Task: estimate the PBEsol result for the S_N defect (next to 2 Ge) in Y2ZnGeN4 (Pm) (sublattice concentration 1/16).
Answer: substitution energy -1.72 eV

Q: What does LDA give for the Mn_V defect in Nb2VAu2 (I4/mmm) (sublattice concentration 1/5) (remark: doubtful: it includes the strain energy of another functional's geometry)?
A: The substitution energy is 0.37 eV.

Task: estimate the HSE06 result for the Zn_Cu defect (site 3 of 3) in PdCu6 (R-3m) (sublattice concentration 1/24).
Answer: substitution energy -0.48 eV

Task: estimate the PBEsol result for the Ta_Y defect in y-YPS (sublattice concentration 1/8).
Answer: substitution energy 6.40 eV

Q: What does PBEsol give for the Ge_In defect (next to 2 Ir) in BaIrIn4 (Pmma) (sublattice concentration 1/16)?
A: The substitution energy is -0.15 eV.

Task: estimate the rev-vdW-DF2 result for the Sr_Zr defect in CdI2-type zirconium(IV) telluride (sublattice concentration 1/9).
Answer: substitution energy 0.81 eV

Task: estimate the r2SCAN+SOC result for the Cu_Au defect in Nb3Au (P4/mmm) (sublattice concentration 1/8) (remark: doubtful: it includes the strain energy of another functional's geometry).
Answer: substitution energy 0.78 eV

Q: What does PBEsol give for Ge substituting for Pd in PdSe2 (Pa-3) (1 in 8)?
A: The substitution energy is 0.95 eV.